Calculated properties

SnGe3Si2N8 (C2), neutral Ge vacancy (site 1 of 2), 28-atom cell, from the pure elements by SevenNet-l3i5 (machine-learned potential) → formation energy 8.02 eV
Bi, (0001)-oriented film, about 8 Å thick, with Sn for the outermost Bi by DFT-HSE06 → calculated band gap 0.00 eV
ordered Y₃CdAl₀.₅Ga₀.₅S₇ (P3, No. 143) by DFT-PBEsol → volume 20.4 Å³ per atom
tantalum niobium carbide TaNb₃C₃ (R3m, No. 160) by AM05 → density of states within about 0.4 eV of the Fermi level 0.383 states/eV per atom
ordered MgS₀.₅Se₀.₅ (P3m1, No. 156), (112̄0) face, 10.4 Å film by r2SCAN+D3(BJ) (remark: doubtful: it includes the strain energy of another functional's geometry) → surface energy 0.66 J/m²
ordered HfS₀.₅Se₀.₇₅Te₀.₇₅ (P3m1, No. 156), neutral selenium-site vacancy (VSe) (site 2 of 3), 36-atom cell, from the pure elements by PBE+D3(BJ) → formation energy 3.74 eV
SnVS₂Se₂ (C2/m, No. 12) by DFT (LDA) (remark: doubtful: it includes the strain energy of another functional's geometry) → formation energy -0.54 eV per atom
AgCuNiSn intermetallic (F4̄3m, No. 216), bismuth at the tin position (BiSn), 1 in 8 by PET-OMAD-S (machine-learned potential) → substitution energy 0.94 eV
CuZrSiAs (P4/nmm, No. 129) by DFT-PBE → density of states within about 0.2 eV of the Fermi level 0.183 states/eV per atom
lithium silver chloride LiAgCl₂ (I4₁/amd, No. 141), nickel at the silver position (NiAg), 1 in 8 by SevenNet-l3i5 (machine-learned potential) → substitution energy 0.74 eV
TaSiC₂ (P6₃mc, No. 186) by RPBE → density of states within about 0.4 eV of the Fermi level 0.341 states/eV per atom
ordered Hf₀.₅Zr₀.₅N (P6̄m2, No. 187), neutral zirconium-site vacancy (VZr), 36-atom cell by DFT-PBEsol → mean outward shift of the defect site's first shell of neighbours 0.090 Å, largest shift of a host atom 0.092 Å
Zr2SSe2Te, sheet by HSEsol → electron affinity 4.91 eV
magnesium chromium oxide MgCrO₄ (I4₁/amd, No. 141), (110) face, 4.7 Å film by MACE-MPA-0 (machine-learned potential) → surface energy 0.54 J/m²
zinc cadmium vanadium oxide ZnCdV₂O₇ (C2, No. 5) by DFT-PBE → energy of mixing from Zn2V2O7 and Cd2V2O7 in the C2/m structure 7.046 meV/atom, hole mass (harmonic mean over directions) 3.142 m_e, highest zone-centre vibration of the computed cell 883.9 cm⁻¹
zirconium telluride ZrTe₅ (Cmcm, No. 63), two-dimensional (2D) nanosheet, 2 layers by PET-OMat-S+D3(BJ) (machine-learned potential) → cleavage energy 0.35 J/m²
ordered LiTa₀.₅Nb₀.₅O₃ (R3, No. 146), neutral niobium antisite on the tantalum site (NbTa), 40-atom cell, from the pure elements by DFT-PBE (remark: doubtful: it includes the strain energy of another functional's geometry) → formation energy 0.73 eV
ordered HgSe₀.₄Te₀.₆ (R3m, No. 160), (112̄0) face, 6.9 Å film by DFT-PBE → calculated band gap 0.67 eV
SnTiS₂Se₂ (P3m1, No. 156), phosphorus at the sulfur position (PS) (site 2 of 2), 25% P by rSCAN → density of states within about 0.4 eV of the Fermi level 0.273 states/eV per atom
zirconium cobalt nickel silicide ZrCoNiSi₂ (I4̄m2, No. 119), hafnium at the zirconium position (HfZr), 1 in 5 by DFT-r2SCAN → density of states within about 0.4 eV of the Fermi level 0.425 states/eV per atom, spin polarisation near the Fermi level 4.75 %, largest spin moment on one atom 0.883 μB
rock salt ZrC, (001) face, 9.3 Å film by DFT-PBE → density of states within about 0.2 eV of the Fermi level 0.154 states/eV per atom
theta-Al₂O₃ (C2/m, No. 12), (001) face, 16.5 Å film by MACE-MPA-0 (machine-learned potential) → surface energy 1.35 J/m² [observed: Al2O3 (phase not stated): mean surface energy = 0.905 J/m² (face)]
Sr4Al3GaSi4H4 (P3m1) by DFT-r2SCAN → volume 19.0 Å³ per atom
ordered Li₂Se₀.₅S₀.₅ (P4/mmm, No. 123) by PW91 (remark: doubtful: it includes the strain energy of another functional's geometry) → energy of mixing from Li2Se and Li2S in the Fm-3m structure 6.655 meV/atom
tin copper oxide SnCuO₂ (P4mm, No. 99), two-dimensional (2D) nanosheet, 4 layers by r2SCAN+D3(BJ) → cleavage energy 0.34 J/m²
Li₃PS₄ (I4̄2m, No. 121), (100) face, 13.9 Å film by DFT-PBEsol → surface energy 0.49 J/m²
cubic ZrBaO₃ (Pm3̄m, No. 221), neutral barium antisite on the zirconium site (BaZr), 40-atom cell, from the pure elements by DFT-PBE → formation energy 10.02 eV
lithium magnesium silicide Li₂MgSi (P4̄3m, No. 215), arsenic at the silicon position (AsSi), 1 in 8 by DFT-PBE (remark: doubtful: it includes the strain energy of another functional's geometry) → substitution energy -0.93 eV
SnNbS₃Se (Cm, No. 8), two-dimensional (2D) nanosheet, 1 layer by r2SCAN+D3(BJ) → formation energy -0.73 eV per atom
PtNi₂ intermetallic (I4/mmm, No. 139) by DFT-PBE → calculated band gap 0.00 eV
yttrium gallium oxide YGaO₃ (C2/m, No. 12), (001) face, 12.0 Å film by DFT-PBE → calculated band gap 1.91 eV
double perovskite WNiBa₂O₆ by PBEsol0 → net magnetic moment 0.20 μB per atom